Nb adatom on Ag(100)
functional: transition-state theory on RPBE with r2SCAN+rVV10's prefactor
remark: the same calculation in r2SCAN+rVV10 missed its lab check on barriers
adatom hop rate per path along the easy diffusion direction at 25 °C: 290 s⁻¹
adatom hop rate per path along the easy diffusion direction at 100 °C: 29000 s⁻¹
adatom hop rate per path along the easy diffusion direction at 250 °C: 5.6e+06 s⁻¹
adatom hop rate per path along the easy diffusion direction at 400 °C: 1e+08 s⁻¹

a single Co adatom on Pt(111) with a quarter monolayer of C
functional: transition-state theory on RPBE with r2SCAN+rVV10's prefactor
remark: not checked against measurements; the added element's arrangement is assumed
adatom hop rate per path along the easy diffusion direction at 25 °C: 44 s⁻¹
adatom hop rate per path along the easy diffusion direction at 100 °C: 6800 s⁻¹
adatom hop rate per path along the easy diffusion direction at 250 °C: 2.2e+06 s⁻¹
adatom hop rate per path along the easy diffusion direction at 400 °C: 5.2e+07 s⁻¹

a single Al adatom on Ir(111) under 3% of biaxial tension
functional: transition-state theory on RPBE with r2SCAN+rVV10's prefactor
remark: not checked against measurements
adatom hop rate per path along the easy diffusion direction at 25 °C: 2e+07 s⁻¹
adatom hop rate per path along the easy diffusion direction at 100 °C: 2.5e+08 s⁻¹
adatom hop rate per path along the easy diffusion direction at 250 °C: 4.3e+09 s⁻¹
adatom hop rate per path along the easy diffusion direction at 400 °C: 2.1e+10 s⁻¹

isolated Ta adatom on Cu(100) under 1.5% biaxial tensile strain
functional: transition-state theory on r2SCAN+rVV10
remark: not checked against measurements; functionals disagree on its spin
adatom hop rate per path along the easy diffusion direction at 25 °C: 1.4 s⁻¹
adatom hop rate per path along the easy diffusion direction at 100 °C: 410 s⁻¹
adatom hop rate per path along the easy diffusion direction at 250 °C: 250000 s⁻¹
adatom hop rate per path along the easy diffusion direction at 400 °C: 8.9e+06 s⁻¹

one Ag adatom on a θ-TaN(0001) slab whose next N layer is wholly NH
functional: transition-state theory on RPBE
remark: the same calculation in r2SCAN+rVV10 missed its lab check on barriers; the search for paths was incomplete; an idealized termination; the prefactor is assumed, and may be tenfold off; only a scale, as the barrier is under 3 kT
adatom hop rate per path along the easy diffusion direction at 25 °C: 6e+12 s⁻¹
adatom hop rate per path along the easy diffusion direction at 100 °C: 7.5e+12 s⁻¹
adatom hop rate per path along the easy diffusion direction at 250 °C: 1.1e+13 s⁻¹
adatom hop rate per path along the easy diffusion direction at 400 °C: 1.4e+13 s⁻¹

a single Fe adatom on Ni(100)
functional: transition-state theory on RPBE
remark: the same calculation in r2SCAN+rVV10 missed its lab check on barriers
adatom hop rate per path along the easy diffusion direction at 25 °C: 5.1 s⁻¹
adatom hop rate per path along the easy diffusion direction at 100 °C: 1200 s⁻¹
adatom hop rate per path along the easy diffusion direction at 250 °C: 640000 s⁻¹
adatom hop rate per path along the easy diffusion direction at 400 °C: 2e+07 s⁻¹

a single Co adatom on two layers of pseudomorphic Cu on Rh(111)
functional: transition-state theory on r2SCAN+rVV10 with PBEsol's prefactor
remark: not checked against measurements; the program warned about an electronic state; the slab's magnetism may be an artefact; the added element's arrangement is assumed; only a scale, as the barrier is under 3 kT
adatom hop rate per path along the easy diffusion direction at 25 °C: 1.6e+12 s⁻¹
adatom hop rate per path along the easy diffusion direction at 100 °C: 1.8e+12 s⁻¹
adatom hop rate per path along the easy diffusion direction at 250 °C: 2.1e+12 s⁻¹
adatom hop rate per path along the easy diffusion direction at 400 °C: 2.3e+12 s⁻¹

isolated Sb atom adsorbed on the basal plane of single-layer 1T-ZrS2
functional: transition-state theory on PBEsol
remark: the same calculation in r2SCAN+rVV10 missed its lab check on barriers; the prefactor is assumed, and may be tenfold off
adatom hop rate per path along the easy diffusion direction at 25 °C: 1e+06 s⁻¹
adatom hop rate per path along the easy diffusion direction at 100 °C: 3e+07 s⁻¹
adatom hop rate per path along the easy diffusion direction at 250 °C: 1.5e+09 s⁻¹
adatom hop rate per path along the easy diffusion direction at 400 °C: 1.4e+10 s⁻¹

Cu monomer on Al(111) with a quarter of the first-layer atoms replaced by Zn
functional: transition-state theory on RPBE with r2SCAN+rVV10's prefactor
remark: not checked against measurements; the added element's arrangement is assumed; only a scale, as the barrier is under 3 kT
adatom hop rate per path along the easy diffusion direction at 400 °C: 2.3e+11 s⁻¹

single Al adatom on the adsorbate-free W-terminated WC(0001) face
functional: transition-state theory on rev-vdW-DF2 with r2SCAN+rVV10's prefactor
remark: the same calculation in r2SCAN+rVV10 missed its lab check on barriers
adatom hop rate per path along the easy diffusion direction at 25 °C: 1.1e+10 s⁻¹
adatom hop rate per path along the easy diffusion direction at 100 °C: 3.4e+10 s⁻¹
adatom hop rate per path along the easy diffusion direction at 250 °C: 1.3e+11 s⁻¹

Zn adatom on Au(111)
functional: transition-state theory on RPBE with r2SCAN+rVV10's prefactor
remark: the same calculation in r2SCAN+rVV10 missed its lab check on barriers; only a scale, as the barrier is under 3 kT
adatom hop rate per path along the easy diffusion direction at 100 °C: 1.8e+11 s⁻¹
adatom hop rate per path along the easy diffusion direction at 250 °C: 3.6e+11 s⁻¹
adatom hop rate per path along the easy diffusion direction at 400 °C: 5.3e+11 s⁻¹

Ni adatom on Ru(10-10)
functional: transition-state theory on PBEsol
remark: the same calculation in r2SCAN+rVV10 missed its lab check on barriers
adatom hop rate per path along the easy diffusion direction at 25 °C: 2e+06 s⁻¹
adatom hop rate per path along the easy diffusion direction at 100 °C: 3.7e+07 s⁻¹
adatom hop rate per path along the easy diffusion direction at 250 °C: 1.1e+09 s⁻¹
adatom hop rate per path along the easy diffusion direction at 400 °C: 6.8e+09 s⁻¹